First-principles data

* In1 Mg2 Na1 Se4 in I-42m: PBEsol+D3 (remark: doubtful: it includes the strain energy of another functional's geometry) formation energy -1.04 eV/atom
* Nb3 Ni4 Ti1 in I4mm: TM (remark: doubtful: it includes the strain energy of another functional's geometry) formation energy -0.20 eV/atom
* Ba1 F6 Mg1 Pb1 in Cmcm: HSE06 formation energy -3.39 eV/atom
* Co1 Cu6 Ni1 in P3m1: r²SCAN+rVV10 (remark: doubtful: it includes the strain energy of another functional's geometry) formation energy 0.05 eV/atom
* ordered In0.625Ga0.375Te0.25Se0.75 in Cm, 2D sheet, 1L: rVV10 formation energy -0.37 eV/atom
* Ag3 Ti4 in I4/mmm: BEEF-vdW (remark: doubtful: it includes the strain energy of another functional's geometry) formation energy -0.03 eV/atom
* Ti6Ir7Al16 in Fm-3m: PBEsol formation energy -0.75 eV/atom
* Al1 Ge2 La1 in Cmcm: BEEF-vdW (remark: doubtful: it includes the strain energy of another functional's geometry) formation energy -0.48 eV/atom
* Ag2SiS3 in Cmc21: HSE06 formation energy -0.47 eV/atom
* Au3 Hg4 Mg2 in C2/m: PBEsol formation energy -0.21 eV/atom
* Ir1 Sr2 Zn1 in R3m: PBEsol formation energy -0.26 eV/atom
* Te8 V9 in P1: HSE06 (remark: doubtful: it includes the strain energy of another functional's geometry) formation energy -0.44 eV/atom
* Cu3V2O8 in P21/c: HSE06 (remark: not the ground state) formation energy -1.65 eV/atom
* Ca3 Fe2 O9 Ru1 in P-3m1: r²SCAN+rVV10 formation energy -2.21 eV/atom
* ZrFe2OsB2 in Cmmm: HSE06 (remark: doubtful: it includes the strain energy of another functional's geometry) formation energy -0.29 eV/atom
* As1 Sc3 Se1 in P21/m: PET-MAD-S 1.6 (machine-learned potential) formation energy -1.34 eV/atom
* ordered Hf0.5Zr0.5S2 in Cm: PET-OMAD-S+D3(BJ) (machine-learned potential) formation energy -1.70 eV/atom
* ordered Zr0.5Ti0.5AsTe in Imm2: HSE06 (remark: doubtful: it includes the strain energy of another functional's geometry) formation energy -0.91 eV/atom
* TaNb2Al in P4/mmm: HSE06 (remark: doubtful: it includes the strain energy of another functional's geometry) formation energy -0.22 eV/atom
* Cu1 In2 P1 Se2 in I-4m2: LDA (remark: doubtful: it includes the strain energy of another functional's geometry) formation energy -0.33 eV/atom
* ordered BiSbSe1.5Te1.5 in P2/m: r²SCAN+D3(BJ) formation energy -0.25 eV/atom
* Ge7 Si1 Sn6 in R3m: SG4 (remark: doubtful: it includes the strain energy of another functional's geometry) formation energy 0.08 eV/atom
* Ga5 In1 S2 Te4 in Cm: rVV10 formation energy -0.41 eV/atom
* CaZnAsH in R-3m: HSE06 formation energy -0.76 eV/atom